DFT results

Task: estimate the r2SCAN+rVV10 result for thiophene adsorbed on fluorinated monoclinic HfO2(-111), with 18.3 F per nm² (coverage 0.76 per nm², intact) (remark: the surface is metastable, as it has a lower form; a bond of the surface opens).
Answer: net Bader charge of the adsorbate 0.10 e and shift in the local vacuum level above the surface upon adsorption -0.29 eV

Task: estimate the r2SCAN+rVV10 result for the reaction SiH3Cl(g) → SiH3* + Cl* (dissociative adsorption) at two neighbouring top atoms (bare C and bare C) on otherwise H-covered 4H-SiC(000-1) (0.98 nm² cell) (remark: this method missed its lab check on barriers; a spin crossing wasn't calculated; its electronic state is in doubt).
Answer: Ea from the adsorbed state 0.56 eV, saddle-point energy relative to the separated reactants 0.25 eV, Ea,rev 3.00 eV and overall barrier height, largest energy difference between any state and a later, higher one 0.56 eV

Q: What does transition-state theory on r2SCAN+rVV10 give for the reaction Si-H + HF → Si-F + H2 of one molecule with one Si-H bond in a-SiCN:H with 21 at.% H (modeled as Si46N32C26H28) (at one 1.49 Å bond picked as typical, with the attacked Si bonded to H at 1.49, N at 1.87, C at 1.88 and C at 1.98 Å, and the leaving H to 1 Si) (remark: not checked against measurements; the glass is a bond-switching model; this glass's gap and easiest reactions may be those of defects; no tunnelling or back reaction)?
A: The log10 of the rate constant in s⁻¹ from the pre-reaction complex at 400 °C is 1.4, the decadic logarithm of the rate in s⁻¹, normalised per bond, with the dissolved molecules in equilibrium with 1 bar of gas at 400 °C is -1.9, the log10 of the rate constant in s⁻¹ from the pre-reaction complex at 900 °C is 6.3 and the decadic logarithm of the rate in s⁻¹, normalised per bond, with the dissolved molecules in equilibrium with 1 bar of gas at 900 °C is 1.6.

Task: estimate the rev-vdW-DF2 result for the reaction Al(CH3CH(CH2)CH3)2(Cp)* → Al(CH3CH(CH2)CH3)(Cp)* + CH3CH(CH2)CH3* on Al/Rh-terminated RhAl(110) (remark: this method missed its lab check).
Answer: intrinsic activation energy of the surface step, from the adsorbed reactant 0.39 eV and TS energy vs. gas-phase reactant -2.19 eV

Q: What does r²SCAN give for interstitial H near the interface of Al2O3 on GaN(0001) (3.7 Å into the amorphous Al2O3 from interface 1, the Ga face, (0001), of GaN against Al2O3, bonded to 1 O at charge +1, bonded to 2 Al at charge -1, Fermi level at the VBM of GaN, against H2 molecules) (remark: one site in one model; not checked against measurements)?
A: The E^f (q = 0) is 2.29 eV and the E^f (q = -1) is 2.83 eV.

Task: estimate the ωB97M-V/SMD//B3LYP-D4 result for the aqueous cleavage of the Si-H bond of Si(BH3⁻)(SiH3)(OH)-H (a cluster model of silicon with boron) by F⁻ (1 M etchant, 3 more waters treated explicitly, associative channel) (remark: this method missed its lab check; the change with temperature is unreliable; continuum solvation is poor at so high a charge).
Answer: free energy of activation ΔG_act (80 °C, max. rise from reactants or any prior minimum) 116.2 kJ/mol and log10 of the pseudo-first-order Eyring rate constant per bond in s⁻¹ at 80 °C and 1 mol/L etchant -4.3

Task: estimate the r²SCAN result for an O vacancy (charge +1; the missing O was bonded to 2 Ga and 1 Zn; nearest metals Ga at 1.9 Å, Ga at 1.9 Å, Zn at 2.8 Å, Ga at 3.2 Å and Ga at 3.3 Å) in a-In–Ga–Zn–O with cation ratio In:Ga:Zn = 1:3:2 (remark: not checked against measurements; a learned potential made the glass; this form is never the stable one in HSE06).
Answer: overall ESR hyperfine broadening from In, Ga and H nuclei (standard deviation σ) 47.4 mT, root-mean-square width of the entire electron spin resonance spectrum arising from indium, gallium and hydrogen hyperfine interactions (neglecting the nucleus that broadens it most) 24.1 mT and fractional spin participation ratio in a supercell of approximately 170 atoms 0.046

Q: What does r2SCAN + SOC + Boltzmann transport with a constant mean free path give for SrNiGe [Pnma] (r2SCAN structure, axes b < a < c) (remark: not checked against measurements)?
A: The orbital magnetoresistance with the field perpendicular to the current (three-axis average, field × mean free path = 100 T nm) is 2.1 %, the orbital magnetoresistance with the field perpendicular to the current (three-axis average, field × mean free path = 1000 T nm) is 52 %, the orbital contribution to the longitudinal magnetoresistance at Bλ = 100 T nm, averaged over x, y and z is 0.49 % and the orbital contribution to the longitudinal magnetoresistance at Bλ = 1000 T nm, averaged over x, y and z is 13 %.